According to PBEsol on r2SCAN geometries, a recoiling N atom in Si2N2O (sinoite structure, axes c < b < a, bonded to 3 Si, 200-atom cell at 0 K, kicked along [0.24 -0.08 -1], 35° from pointing at a bonded neighbour, on a line that passes 1.0 Å from the Si atom 1.4 Å ahead, one trajectory after a recoil of 20.6 eV) (remark: not checked against measurements) has an energy stored in the relaxed damage of 2.17 eV.
According to PBEsol on r2SCAN geometries, the molybdenum recoil atom in molybdenum disulphide (2H polytype, bonded to 6 S, 150-atom cell at 0 K, at r2SCAN+rVV10's lattice, kicked about 3° off [-1010], 38° from pointing at a bonded neighbour, on a line that passes 1.5 Å from the S atom 1.9 Å ahead, one trajectory after a recoil of 42.8 eV) (remark: not checked against measurements; run without spin, though a magnetic state lies lower) has an energy stored in the relaxed damage of 8.83 eV.
At the r2SCAN molecular dynamics level, the aluminum recoil atom in aluminium fluoride (α-AlF3 structure, bonded to 6 F, 176-atom cell at 0 K, kicked along [0.3 0.7 -1 0.59], 9° from pointing at a bonded neighbour, on a line that passes 0.3 Å from the F atom 1.8 Å ahead) (remark: not checked against measurements) shows an energy stored in the relaxed damage (after a recoil of 67.5 eV) of 5.46 eV.
According to PBEsol on r2SCAN geometries, the antimony recoil atom in antimony(III) telluride (tetradymite structure, bonded to 6 Te, 140-atom cell at 0 K, at r2SCAN+rVV10's lattice, kicked about 3° off [10-10], 42° from pointing at a bonded neighbour, on a line that passes 2.1 Å from the Te atom 2.4 Å ahead, one trajectory after a recoil of 9.95 eV) (remark: not checked against measurements) has an energy stored in the relaxed damage of 1.01 eV.
According to RPBE on r2SCAN geometries, the oxygen recoil atom in IGZO (layered, Ga/Zn-ordered structure, axes b < a < c, bonded to 3 In and 1 Zn, 182-atom cell at 0 K, kicked along [0.04 1 0.49], 31° from pointing at a bonded neighbour, on a line that passes 1.1 Å from the O atom 2.6 Å ahead, one trajectory after a recoil of 20.6 eV) (remark: not checked against measurements) has an energy stored in the relaxed damage of 6.00 eV.
According to r²SCAN, the gallium recoil atom in cubic gallium phosphide in F-43m, cubic (bonded to 4 P, 144-atom cell at 0 K, kicked along [0.27 -0.77 1], 48° from pointing at a bonded neighbour, on a line that passes 0.9 Å from the Ga atom 3.8 Å ahead, one trajectory after a recoil of 13.1 eV) (remark: not checked against measurements) has an energy stored in the relaxed damage of 6.42 eV.
According to r²SCAN, the aluminum recoil atom in hexagonal aluminum nitride in P6_3mc, hexagonal (wurtzite structure, bonded to 4 N, 192-atom cell at 0 K, kicked along [-0.73 1 -0.27 -0.28], 43° from pointing at a bonded neighbour, on a line that passes 1.0 Å from the N atom 3.5 Å ahead, one trajectory after a recoil of 88.7 eV) (remark: not checked against measurements) has an energy stored in the relaxed damage of 7.54 eV.
According to PBEsol on r2SCAN geometries, the phosphorus recoil atom in cubic indium phosphide in F-43m, cubic (bonded to 4 In, 144-atom cell at 0 K, kicked about 3° off [100], 52° from pointing at a bonded neighbour, on a line that passes 1.9 Å from the In atom 4.5 Å ahead, one trajectory after a recoil of 10.9 eV) (remark: not checked against measurements) has an energy stored in the relaxed damage of 5.18 eV.
At the r²SCAN level, a recoiling Si atom in SiC in P63mc (4H polytype, on one of the polytype's inequivalent sites, bonded to 4 C, 192-atom cell at 0 K, kicked about 3° off [0001], 3° from pointing at a bonded neighbour, on a line that passes 0.1 Å from the C atom 1.9 Å ahead, one trajectory after a recoil of 61.6 eV) (remark: not checked against measurements) shows an energy stored in the relaxed damage of 5.95 eV.
According to PBEsol on r2SCAN geometries, the antimony recoil atom in cubic aluminum antimonide in F-43m, cubic (bonded to 4 Al, 144-atom cell at 0 K, kicked along [-0.2 -1 -0.57], 29° from pointing at a bonded neighbour, on a line that passes 1.3 Å from the Al atom 2.3 Å ahead, one trajectory after a recoil of 17.2 eV) (remark: not checked against measurements) has an energy stored in the relaxed damage of 3.81 eV.